First-principles data

DFT (r2SCAN) predicts that hexagonal Zr3AuAl3Si2 [P-62m] has a heat of formation of -0.68 eV atom⁻¹.
DFT (r2SCAN) predicts that rhombohedral ordered InP0.2Sb0.8 [R3m] has a DOS near E_F (about ±0.2 eV) of 0.038 states/eV per atom.
WC predicts that trigonal Sc3HfSn2N2 [P3m1] has a DOS near E_F (about ±0.2 eV) of 0.369 states/eV per atom.
DFT (r2SCAN) predicts that Zr3N2 [R-3m] (on the lattice of Ti3N2) has a lowest ω_opt(Γ) (< 0 if imaginary) of 161.7 cm^-1.
mBEEF gives Hf2ZrSe2Te4 [P3m1] (+1.6% uniaxial strain along [11-20], other dimensions held) a DOS near E_F (about ±0.2 eV) of 0.143 states/eV per atom.
DFT (r2SCAN) gives tetragonal Ca4Ag [I4/m] a mass density of 2.497 g cm⁻³, an average nearest-neighbor distance ⟨d_NN⟩ of 3.208 Å, an a-axis lattice constant of 9.700 Å, a lattice parameter c of 3.791 Å and an average Ag-site bond length (8 nearest neighbors) of 3.208 Å.
DFT (LDA) gives rhombohedral Bi ((11-20) in-plane biaxial strain of +1.6%, no out-of-plane cell relaxation) a lowest ω_opt(Γ) (< 0 if imaginary) of 65.46 cm^-1.
SCAN predicts that tetragonal Y3PdLiAg [I4/mmm] (remark: doubtful: it includes the strain energy of another functional's geometry) has a heat of formation of -0.47 eV atom⁻¹.
DFT (LDA) predicts that tetragonal BaPdSiGe2 [I4mm] ((100) in-plane biaxial strain of +3%, no out-of-plane cell relaxation) has a DOS near E_F (about ±0.2 eV) of 0.384 states/eV per atom, a strain energy of 20.90 meV/atom and an average of the two in-plane principal stresses (tension taken as positive) of 5.231 GPa.
hybrid DFT (HSE06) gives Sn2SeS3 [R-3m] (+2.4% biaxial strain in the (0001) plane) a calculated band gap of 1.53 eV.
DFT (PBEsol) predicts that tetragonal ordered SrMgSi0.5Ge0.5 [P4mm] ([110] axis strained uniaxially by -2.25%) has a cell volume per atom of 25.0 Å³/atom.
DFT (PBEsol) gives tetragonal La4CuAl [P4/mmm] (remark: without LO-TO splitting) a highest phonon wavenumber at q = 0 (without LO–TO splitting) of 220 cm^-1.